Calculated properties

Task: estimate the SevenNet-0 (machine-learned potential) result for BaYbB2O6 in R-3.
Answer: shear modulus (Hill average) 15.94 GPa, Young's modulus (Hill average) 43.42 GPa, elastic constant C11 100.7 GPa, elastic constant C12 54.58 GPa, elastic constant C13 41.53 GPa and elastic constant C33 47.80 GPa

Q: What does PBEsol give for the rubidium magnesium indium bromide RbMgInBr₆ in P312, #149?
A: The shear modulus (Hill average) is 6.06 GPa, the Young's modulus (Hill average) is 15.94 GPa, the elastic constant C11 is 30.59 GPa, the elastic constant C12 is 13.60 GPa and the elastic constant C13 is 9.85 GPa.

Q: What does MACE-MPA-0 (machine-learned potential) give for wolframite-type GaTaO₄?
A: The shear modulus (Hill average) is 81.20 GPa, the Young's modulus (Hill average) is 212.6 GPa, the Poisson's ratio (Hill average) is 0.309, the longitudinal speed of sound in a polycrystal is 6.088 km/s, the transverse speed of sound in a polycrystal is 3.201 km/s and the elastic Debye temperature is 479.3 K.

Task: estimate the PET-OMat-S (machine-learned potential) result for the yttrium cobalt platinum carbide Y₂CoPtC in P4/mmm, #123.
Answer: shear modulus (Hill average) 52.75 GPa, Young's modulus (Hill average) 138.1 GPa, elastic constant C11 212.0 GPa, elastic constant C12 60.18 GPa, elastic constant C13 52.70 GPa and elastic constant C33 348.1 GPa

Task: estimate the HSE06 result for intermetallic Rh₃Cd in P6₃/mmc, #194.
Answer: shear modulus (Hill average) 77.77 GPa, Young's modulus (Hill average) 206.5 GPa, elastic constant C11 309.4 GPa, elastic constant C12 163.0 GPa, elastic constant C13 117.5 GPa and elastic constant C33 386.0 GPa

Q: What does PBEsol give for CaAs₂O₆ in P-31m, #162?
A: The shear modulus (Hill average) is 66.28 GPa, the Young's modulus (Hill average) is 168.9 GPa, the elastic constant C11 is 300.6 GPa, the elastic constant C12 is 120.2 GPa and the elastic constant C13 is 58.15 GPa.

Task: estimate the PET-OMAD-S (machine-learned potential) result for LiVPd2 in P4/mmm.
Answer: shear modulus (Hill average) 58.98 GPa, Young's modulus (Hill average) 147.6 GPa, elastic constant C11 224.8 GPa, elastic constant C12 64.69 GPa, elastic constant C13 69.92 GPa and elastic constant C33 99.49 GPa

Q: What does PBEsol give for Ba3Hf2PbO9 in P-3m1?
A: The shear modulus (Hill average) is 88.24 GPa, the Young's modulus (Hill average) is 221.9 GPa, the elastic constant C11 is 267.3 GPa, the elastic constant C12 is 91.62 GPa and the elastic constant C13 is 98.99 GPa.

Q: What does PET-OMAD-S (machine-learned potential) give for Ag3Al5 in Fmm2?
A: The shear modulus (Hill average) is 28.26 GPa, the Young's modulus (Hill average) is 77.32 GPa, the Poisson's ratio (Hill average) is 0.368, the longitudinal speed of sound in a polycrystal is 4.790 km/s, the transverse speed of sound in a polycrystal is 2.190 km/s and the elastic Debye temperature is 290.7 K.

Q: What does PBEsol give for the rubidium sodium lithium antimonide RbNaLiSb in R3m, #160?
A: The shear modulus (Hill average) is 8.57 GPa, the Young's modulus (Hill average) is 21.23 GPa, the elastic constant C11 is 39.91 GPa, the elastic constant C12 is 7.94 GPa, the elastic constant C13 is 3.11 GPa and the elastic constant C33 is 20.91 GPa.

Task: estimate the MACE-MPA-0 (machine-learned potential) result for intermetallic BaCdIn₃ in I-4m2, #119.
Answer: shear modulus (Hill average) 13.19 GPa, Young's modulus (Hill average) 34.88 GPa, elastic constant C11 47.92 GPa, elastic constant C12 18.89 GPa, elastic constant C13 27.33 GPa and elastic constant C33 53.96 GPa

Task: estimate the SevenNet-l3i5 (machine-learned potential) result for the scandium palladium silicide ScPd₂Si₂ in I4/mmm, #139.
Answer: shear modulus (Hill average) 28.89 GPa, Young's modulus (Hill average) 80.98 GPa, elastic constant C11 148.8 GPa, elastic constant C12 123.3 GPa, elastic constant C13 122.8 GPa and elastic constant C33 219.2 GPa

Q: What does PBEsol give for scheelite-type BaMoO₄?
A: The shear modulus (Hill average) is 25.12 GPa, the Young's modulus (Hill average) is 66.58 GPa, the elastic constant C11 is 97.52 GPa, the elastic constant C12 is 57.70 GPa, the elastic constant C13 is 45.45 GPa and the elastic constant C33 is 84.12 GPa.

Q: What does PET-MAD-S 1.6+D3(BJ) (machine-learned potential) give for K₂CdThTeS₃ in Pm, #6?
A: The shear modulus (Hill average) is 19.00 GPa, the Young's modulus (Hill average) is 48.16 GPa, the highest zone-centre vibration of the computed cell is 295.8 cm⁻¹, the energy of mixing from K2CdThTe4 and K2CdThS4 in the P2/m structure is -8.341 meV/atom, the Poisson's ratio (Hill average) is 0.268 and the longitudinal speed of sound in a polycrystal is 3.575 km/s.

Q: What does PBEsol give for the copper aluminum gallium sulfide Cu₃AlGa₂S₆ in C2/m, #12?
A: The shear modulus (Hill average) is 21.56 GPa, the Young's modulus (Hill average) is 59.27 GPa, the highest zone-centre vibration of the computed cell is 449.2 cm⁻¹, the energy of mixing from CuGaS2 and CuAlS2 in the R-3m structure is 1.078 meV/atom, the Poisson's ratio (Hill average) is 0.375 and the longitudinal speed of sound in a polycrystal is 5.148 km/s.

Q: What does PET-OMAD-S (machine-learned potential) give for HfTiN₂O in I4mm, #107?
A: The shear modulus (Hill average) is 39.67 GPa, the Young's modulus (Hill average) is 110.1 GPa, the elastic constant C11 is 202.4 GPa, the elastic constant C12 is 146.3 GPa, the elastic constant C13 is 132.5 GPa and the elastic constant C33 is 253.3 GPa.

Q: What does PET-MAD-S 1.6 (machine-learned potential) give for intermetallic CsCd₄Bi₃ in P4/mmm, #123?
A: The shear modulus (Hill average) is 10.19 GPa, the Young's modulus (Hill average) is 26.37 GPa, the elastic constant C11 is 45.27 GPa, the elastic constant C12 is 8.58 GPa, the elastic constant C13 is 15.62 GPa and the elastic constant C33 is 25.87 GPa.

Q: What does PET-MAD-S 1.6 (machine-learned potential) give for RbLiGeF6 in P312?
A: The shear modulus (Hill average) is 15.06 GPa, the Young's modulus (Hill average) is 38.92 GPa, the elastic constant C11 is 53.37 GPa, the elastic constant C12 is 20.48 GPa, the elastic constant C13 is 19.31 GPa and the elastic constant C33 is 55.67 GPa.

Task: estimate the PET-OMat-S (machine-learned potential) result for intermetallic Mg₄PdGa in I422, #97.
Answer: shear modulus (Hill average) 22.84 GPa, Young's modulus (Hill average) 60.32 GPa, elastic constant C11 75.13 GPa, elastic constant C12 60.53 GPa, elastic constant C13 33.09 GPa and elastic constant C33 101.1 GPa

Task: estimate the r2SCAN result for the rubidium gold sulfide RbAuS in Cmcm, #63.
Answer: shear modulus (Hill average) 7.93 GPa, Young's modulus (Hill average) 20.61 GPa, Poisson's ratio (Hill average) 0.300, longitudinal speed of sound in a polycrystal 2.198 km/s and transverse speed of sound in a polycrystal 1.174 km/s

Q: What does PET-OMat-S (machine-learned potential) give for intermetallic YNi₄Ga in Cmmm, #65?
A: The shear modulus (Hill average) is 67.16 GPa, the Young's modulus (Hill average) is 173.9 GPa, the Poisson's ratio (Hill average) is 0.295, the longitudinal speed of sound in a polycrystal is 5.463 km/s, the transverse speed of sound in a polycrystal is 2.947 km/s and the elastic Debye temperature is 405.6 K.

Q: What does PBEsol give for CaF2 in Pnma?
A: The shear modulus (Hill average) is 32.28 GPa, the Young's modulus (Hill average) is 85.11 GPa, the energy relative to the fluorite structure is 41.68 meV/atom, the Poisson's ratio (Hill average) is 0.319 and the longitudinal speed of sound in a polycrystal is 5.844 km/s.
In experiments on CaF2 (Fm-3m), the Young's modulus is 110 GPa (295.5 K, Hill average of single-crystal constants). In experiments on CaF2 (fluorite, Fm-3m), the Poisson's ratio is 0.28 and the longitudinal speed of sound is 6.68 km/s. In experiments on CaF2 (phase not stated), the shear modulus is 43.9 GPa (polycrystal, 195 K, Hill average computed from single-crystal elastic constants).

Q: What does MACE-MPA-0 (machine-learned potential) give for intermetallic Nb₁₀AgAu in C2/m, #12?
A: The shear modulus (Hill average) is 41.70 GPa, the Young's modulus (Hill average) is 115.2 GPa, the Poisson's ratio (Hill average) is 0.382, the longitudinal speed of sound in a polycrystal is 4.809 km/s, the transverse speed of sound in a polycrystal is 2.102 km/s and the elastic Debye temperature is 269.2 K.

Q: What does PET-OMAD-S (machine-learned potential) give for AlBN₂ in Pmc2₁, #26?
A: The shear modulus (Hill average) is 164.7 GPa, the Young's modulus (Hill average) is 408.2 GPa, the Poisson's ratio (Hill average) is 0.239, the Vickers hardness (empirical estimate) is 24.87 GPa, the longitudinal speed of sound in a polycrystal is 11.90 km/s and the transverse speed of sound in a polycrystal is 6.964 km/s.